First-principles data

rev-vdW-DF2 gives orthorhombic Al3Ga4N4P3 [#44] (+3% uniaxial strain along [010]) a density of states within about 0.4 eV of the Fermi level of 0.048 states/eV per atom, an energy relative to the unstrained cell of 7.028 meV/atom and a uniaxial stress, positive in tension of 5.036 GPa. DFT (r2SCAN) gives orthorhombic PdSn3 [#64] (+1% biaxial strain in the (001) plane) a density of states within about 0.4 eV of the Fermi level of 0.359 states/eV per atom, an energy relative to the unstrained cell of 1.780 meV/atom and a mean in-plane stress, positive in tension of 1.234 GPa. DFT (PBEsol) predicts that trigonal Co3Ti2Zn [#164] (on the lattice of Mn2Co3Zn) has a density of states within about 0.4 eV of the Fermi level of 0.737 states/eV per atom. DFT (PBEsol) gives TaGe2 [Pnma] (+1.5% uniaxial strain along [100]) a density of states within about 0.4 eV of the Fermi level of 0.463 states/eV per atom, an energy relative to the unstrained cell of 2.318 meV/atom and a uniaxial stress, positive in tension of 3.229 GPa. OFR2 gives trigonal C8NbSi7 [#156] a density of states within about 0.4 eV of the Fermi level of 0.124 states/eV per atom. HSE12 gives monoclinic Co2CuNi2Ru2 [#6] a density of states within about 0.4 eV of the Fermi level of 0.310 states/eV per atom, a spin polarisation near the Fermi level of -17.19 % and a largest spin moment on one atom of 2.334 μB. DFT (PBEsol) gives AgCuHgGeSe4 [Ama2] (+1.2% uniaxial strain along [100]) a density of states within about 0.4 eV of the Fermi level of 0.404 states/eV per atom, an energy relative to the unstrained cell of 0.439 meV/atom and a uniaxial stress, positive in tension of 0.543 GPa. DFT (LDA) predicts that trigonal AuCuNi8Sn2 [#156] has a density of states within about 0.4 eV of the Fermi level of 1.006 states/eV per atom.